DFT results

XeF2 on dried a-SiO2, free OH density 1.4 × 10¹⁴ cm⁻², with strained, exposed Si (coverage 0.69 per nm², intact) was studied in r²SCAN+rVV10 (remark: this method missed its lab check; one small patch, and a learned potential made the glass; the surface is metastable, as it has a lower form; at best metastable, as a reacted form is lower in r2SCAN+rVV10), where its adsorption energy (negative if bound) equals -0.93 eV.